amorphous In-Ga-Zn oxide (In:Ga:Zn = 2:1:2), O vacancy holding one H (charge 0; as H on metal; the missing O was bonded to 2 In and 1 Zn; nearest metals Zn at 1.8 Å, In at 2.2 Å, In at 2.3 Å, Zn at 2.9 Å and Ga at 3.5 Å) by DFT (r2SCAN) (remark: not checked against measurements; a learned potential made the glass; it may ionize in a larger cell; this form is never the stable one in HSE06) => standard deviation σ of the entire In, Ga and H hyperfine pattern in ESR 247.9 mT, second-moment width √M$_{2}$ of the full In, Ga and H ESR hyperfine envelope omitting the nucleus with the largest share of M$_{2}$ 81.7 mT, normalized participation ratio of the spin density (~160-atom cell) 0.052
amorphous In-Ga-Zn oxide (In:Ga:Zn = 1:3:6), O vacancy holding one H (charge 0; as H on metal; the missing O was bonded to 1 In, 1 Ga and 1 Zn; nearest metals Ga at 2.1 Å, Zn at 2.2 Å, In at 2.2 Å, Zn at 3.3 Å and Zn at 3.5 Å) by LAK on r2SCAN geometries (remark: not checked against measurements; a learned potential made the glass; it may ionize in a larger cell; this form is never the stable one in HSE06) => standard deviation σ of the entire In, Ga and H hyperfine pattern in ESR 159.3 mT, second-moment width √M$_{2}$ of the full In, Ga and H ESR hyperfine envelope omitting the nucleus with the largest share of M$_{2}$ 19.5 mT, normalized participation ratio of the spin density (~150-atom cell) 0.024
amorphous indium gallium zinc oxide with an atomic ratio of In:Ga:Zn = 4:2:3, O vacancy holding one H (charge 0; as H on metal; the missing O was bonded to 3 In; nearest metals In at 2.1 Å, In at 2.2 Å, In at 2.3 Å, Ga at 3.0 Å and Zn at 3.4 Å) by HSE06 on r2SCAN geometries (remark: not checked against measurements; a learned potential made the glass; it may ionize in a larger cell; this form is never the stable one in HSE06) => standard deviation σ of the entire In, Ga and H hyperfine pattern in ESR 645.3 mT, second-moment width √M$_{2}$ of the full In, Ga and H ESR hyperfine envelope omitting the nucleus with the largest share of M$_{2}$ 21.8 mT, normalized participation ratio of the spin density (~170-atom cell) 0.029
amorphous indium gallium zinc oxide with an atomic ratio of In:Ga:Zn = 2:3:1, O vacancy with one H 3.4 Å away (charge 0; as H on metal; the missing O was bonded to 2 In and 2 Ga; the metals nearest to the vacant site are In at 2.2 Å, In at 2.3 Å, Zn at 2.4 Å, In at 2.7 Å and Ga at 3.2 Å) by DFT (r2SCAN) (remark: not checked against measurements; a learned potential made the glass; this form is never the stable one in HSE06) => standard deviation σ of the entire In, Ga and H hyperfine pattern in ESR 307.3 mT, second-moment width √M$_{2}$ of the full In, Ga and H ESR hyperfine envelope omitting the nucleus with the largest share of M$_{2}$ 154.8 mT, normalized participation ratio of the spin density (~170-atom cell) 0.064
In-Zn-O in the amorphous phase (In:Zn at. ratio 1:2), O vacancy holding one H (charge 0; with one electron trapped on metals) by HSE06 on r2SCAN geometries (remark: not checked against measurements; a learned potential made the glass; such forms are almost never the stable ones; most sites may ionize in a larger cell) => mean overall electron spin resonance rms line width due to In, Ga and H hyperfine structure across 9 sites 205.1 mT, smallest overall electron spin resonance rms line width due to In, Ga and H hyperfine structure among 9 sites 4.9 mT, maximum standard deviation of the full EPR spectrum due to In, Ga and H hyperfine coupling among 9 sites 594.8 mT, 1σ scatter over 9 sites in the square root of the second central moment of the full ESR spectrum from In, Ga and H hyperfine splittings 190.6 mT
In-Ga-O in the amorphous phase (In:Ga at. ratio 1:1), O vacancy holding one H (charge 0; as H on metal; the missing O was bonded to 3 In and 1 Ga; nearest metals Ga at 2.1 Å, In at 2.5 Å, In at 2.7 Å, In at 3.2 Å and In at 3.2 Å) by HSE06 on r2SCAN geometries (remark: not checked against measurements; a learned potential made the glass; this form is never the stable one in HSE06) => standard deviation σ of the entire In, Ga and H hyperfine pattern in ESR 733.9 mT, second-moment width √M$_{2}$ of the full In, Ga and H ESR hyperfine envelope omitting the nucleus with the largest share of M$_{2}$ 12.2 mT, normalized participation ratio of the spin density (~180-atom cell) 0.019
Ga-Zn-O in the amorphous phase (Ga:Zn at. ratio 2:1), O vacancy (charge +1; the missing O was bonded to 2 Ga and 1 Zn; nearest metals Ga at 1.9 Å, Zn at 2.2 Å, Ga at 2.7 Å, Ga at 3.1 Å and Ga at 3.3 Å) by DFT (r2SCAN) (remark: not checked against measurements; a learned potential made the glass; this form is never the stable one in HSE06) => standard deviation σ of the entire In, Ga and H hyperfine pattern in ESR 114.0 mT, second-moment width √M$_{2}$ of the full In, Ga and H ESR hyperfine envelope omitting the nucleus with the largest share of M$_{2}$ 2.9 mT, normalized participation ratio of the spin density (~170-atom cell) 0.028
Ga-Zn-O in the amorphous phase (Ga:Zn at. ratio 1:5), O vacancy holding one H (charge 0; as H on metal; the missing O was bonded to 1 Ga and 2 Zn; nearest metals Zn at 1.6 Å, Ga at 1.9 Å, Zn at 1.9 Å, Zn at 3.1 Å and Zn at 3.5 Å) by LAK on r2SCAN geometries (remark: not checked against measurements; a learned potential made the glass; it may ionize in a larger cell; this form is never the stable one in HSE06) => standard deviation σ of the entire In, Ga and H hyperfine pattern in ESR 87.1 mT, second-moment width √M$_{2}$ of the full In, Ga and H ESR hyperfine envelope omitting the nucleus with the largest share of M$_{2}$ 3.9 mT, normalized participation ratio of the spin density (~150-atom cell) 0.040
InGaZnO$_{4}$ (amorphous, low density, 5.24 g/cm³), O vacancy holding one H (charge 0; as H on metal; the missing O was bonded to 2 In and 2 Zn; nearest metals In at 2.0 Å, Zn at 2.2 Å, Zn at 2.2 Å, In at 2.2 Å and Ga at 2.7 Å) by HSE06 on r2SCAN geometries (remark: not checked against measurements; a learned potential made the glass; it may ionize in a larger cell; this form is never the stable one in HSE06) => standard deviation σ of the entire In, Ga and H hyperfine pattern in ESR 66.8 mT, second-moment width √M$_{2}$ of the full In, Ga and H ESR hyperfine envelope omitting the nucleus with the largest share of M$_{2}$ 20.0 mT, normalized participation ratio of the spin density (~170-atom cell) 0.039
amorphous indium gallium zinc oxide with an atomic ratio of In:Ga:Zn = 4:1:1, O vacancy (charge +1; the missing O was bonded to 2 In, 1 Ga and 1 Zn; nearest metals Zn at 1.9 Å, Ga at 2.0 Å, In at 2.5 Å, In at 2.7 Å and Ga at 3.2 Å) by HSE06 on r2SCAN geometries (remark: not checked against measurements; a learned potential made the glass; the structure isn't a minimum in HSE06; this form is never the stable one in HSE06) => standard deviation σ of the entire In, Ga and H hyperfine pattern in ESR 48.9 mT, second-moment width √M$_{2}$ of the full In, Ga and H ESR hyperfine envelope omitting the nucleus with the largest share of M$_{2}$ 6.7 mT, normalized participation ratio of the spin density (~170-atom cell) 0.042
amorphous indium gallium zinc oxide with an atomic ratio of In:Ga:Zn = 1:1:4, O vacancy with one H 2.5 Å away (charge 0; as H on metal; the missing O was bonded to 1 In, 1 Ga and 2 Zn; the metals nearest to the vacant site are Ga at 1.8 Å, Zn at 2.1 Å, In at 2.4 Å, Zn at 2.5 Å and Ga at 3.3 Å) by LAK on r2SCAN geometries (remark: not checked against measurements; a learned potential made the glass; this form is never the stable one in HSE06) => standard deviation σ of the entire In, Ga and H hyperfine pattern in ESR 72.4 mT, second-moment width √M$_{2}$ of the full In, Ga and H ESR hyperfine envelope omitting the nucleus with the largest share of M$_{2}$ 8.2 mT, normalized participation ratio of the spin density (~160-atom cell) 0.044